Simulation summary

formula	space group	system	method	remark	result
Ba2In2O5	Ima2	La on Ba's site	a hydrogen-like model (on r2SCAN's band mass)	a hydrogen-like estimate	HSE06 ionization energy of the deepest defect level, measured from the nearer band edge 0.02 eV; E$_{C}$ − E$_{D}$ for La (HSE06) 0.02 eV
tetragonal ordered Mg$_{0.75}$Cd$_{0.25}$Te	P$\bar{4}$m2, #115	Sc-on-Mg substitution	the study of a defect in HSE06 (with r2SCAN+rVV10's lattice and size correction)	-	HSE06 ionization energy of the deepest defect level, measured from the nearer band edge 0.61 eV; impurity donor depth below the bottom of the conduction band with the HSE06 hybrid functional 0.61 eV
CdSiN2	Pna21	S on Si's site	a hydrogen-like model (on r2SCAN's band mass)	a hydrogen-like estimate	HSE06 ionization energy of the deepest defect level, measured from the nearer band edge 0.16 eV
trigonal HfZr$_{2}$Se$_{6}$	P$\bar{3}$m1, #164	interstitial Zr	the study of a defect in HSE06 (with r2SCAN+rVV10's lattice and size correction)	-	HSE06 ionization energy of the deepest defect level, measured from the nearer band edge 0.40 eV
trigonal MgZnSeS	P3m1, #156	Cl-on-S substitution	a hydrogen-like model (on r2SCAN's band mass)	a hydrogen-like estimate	HSE06 ionization energy of the deepest defect level, measured from the nearer band edge 0.04 eV; E$_{C}$ − E$_{D}$ for Cl (HSE06) 0.04 eV
triclinic BaTi$_{6}$O$_{13}$	P$\bar{1}$, #2	F-on-O substitution	the study of a defect in HSE06 (with r2SCAN's lattice and size correction)	-	HSE06 ionization energy of the deepest defect level, measured from the nearer band edge 0.65 eV; impurity donor depth below the bottom of the conduction band with the HSE06 hybrid functional 0.65 eV
tetragonal YBi$_{2}$O$_{4}$I	P4/mmm, #123	Po-on-Bi substitution	a hydrogen-like model (on r2SCAN+rVV10's band mass)	a hydrogen-like estimate	HSE06 ionization energy of the deepest defect level, measured from the nearer band edge 0.01 eV; impurity donor depth below the bottom of the conduction band with the HSE06 hybrid functional 0.01 eV
tetragonal K$_{4}$SeCl$_{2}$	I4$_{1}$/amd, #141	Ba-on-K substitution	the study of a defect in HSE06 (on r2SCAN+rVV10's structures)	-	HSE06 ionization energy of the deepest defect level, measured from the nearer band edge 0.14 eV; impurity donor depth below the bottom of the conduction band with the HSE06 hybrid functional 0.14 eV